At the r²SCAN+rVV10 level, BH$_3$ on hydroxylated α-cristobalite SiO$_2$(101) with 4.9 Q3 silanols per nm² (non-dissociative adsorption, θ = 0.61 nm⁻²) shows a surface deformation energy of 0.21 eV, a distortion energy of the adsorbate, E$_{dist}$,ads of 0.53 eV, an adsorbate-surface interaction energy E$_{int}$ at the adsorbed geometry of -1.67 eV, a nonlocal dispersion component of E$_{ads}$ of -0.09 eV, a change in vibrational zero-point energy (ZPE) due to adsorption of 0.15 eV and a highest harmonic vibrational frequency of the adsorbate of 2576 cm-1.